DFT results

| crystal | space group | system | functional | remark | result |
|---|---|---|---|---|---|
| HfSnS3Se | Cm | +2% biaxial strain in the (001) plane | rev-vdW-DF2 | - | energy relative to the unstrained structure 5.048 meV per atom; mean in-plane normal stress in the tension-positive convention 1.627 GPa |
| Ba2SrSi6 | #164 | (10-10)-plane biaxial strain: +1.5% | PET-OMAD-S (machine-learned potential) | - | energy relative to the unstrained structure 2.575 meV per atom; mean in-plane normal stress in the tension-positive convention 1.152 GPa |
| PbCdTe2 | #166 | (0001)-plane biaxial strain: +1% | PBE | - | energy relative to the unstrained structure 1.116 meV per atom; mean in-plane normal stress in the tension-positive convention 0.606 GPa |
| Ga8P3NAs4 | R3m | +0.75% biaxial strain in the (0001) plane | PBE | doubtful: it includes the strain energy of another functional's geometry | energy relative to the unstrained structure -3.660 meV per atom |
| CaBaHfZrO6 | #6 | under uniaxial strain of +3% in the [100] direction | PBEsol | - | energy relative to the unstrained structure 6.215 meV per atom; tension-positive uniaxial stress 4.833 GPa |
| 2H-CuGaO2 | P63/mmc | -1.5% biaxial strain in the (0001) plane | PBE | - | energy relative to the unstrained structure 4.675 meV per atom; mean in-plane normal stress in the tension-positive convention -4.187 GPa |
| Ba2ZrNbO6 | #123 | under uniaxial strain of +2% in the [100] direction | MACE-MPA-0 (machine-learned potential) | - | energy relative to the unstrained structure 4.197 meV per atom; tension-positive uniaxial stress 4.400 GPa |
| Ga5Al3As2Sb6 | #6 | under uniaxial strain of +1.6% in the [010] direction | PET-OMat-S+D3(BJ) (machine-learned potential) | - | energy relative to the unstrained structure 1.660 meV per atom; tension-positive uniaxial stress 1.196 GPa |